We ran DFT (LDA) on rhombohedral GaAlNSb in R3m (at 4 gigapascals) (remark: doubtful) and found that its mean Fermi velocity is 9.499 10⁵ m/s. We ran r2SCAN+rVV10 on trigonal InGaNSb in P3m1 (remark: doubtful) and found that its mean Fermi velocity is 3.996 10⁵ m/s. When L12 Ni₃Ge is calculated with DFT-PBEsol, the mean Fermi velocity is 1.580 10⁵ m/s. We ran DFT-PBEsol on B2 CoAl in Pm-3m (remark: doubtful) and found that its mean Fermi velocity is 2.924 10⁵ m/s. When orthorhombic TaTiSi₂ in Cmmm (same cell size and shape as ZrTiSi₂) is calculated with DFT-r2SCAN (remark: doubtful), the mean Fermi velocity is 4.435 10⁵ m/s. When 1T-titanium(IV) selenide ((0001) in-plane biaxial strain of +2%, no out-of-plane cell relaxation) is calculated with rev-vdW-DF2, the mean Fermi velocity is 3.243 10⁵ m/s, the energy relative to the unstrained cell is 6.827 meV/atom and the mean in-plane stress, positive in tension is 2.682 GPa. When L10 NiCu (-2.4% biaxial strain parallel to (001)) is calculated with DFT-PBEsol, the mean Fermi velocity is 3.143 10⁵ m/s, the energy relative to the unstrained cell is 8.748 meV/atom and the mean in-plane stress, positive in tension is -5.885 GPa. We ran PW91 on cubic Hg₃Bi in Fm3̄m and found that its mean Fermi velocity is 7.982 10⁵ m/s.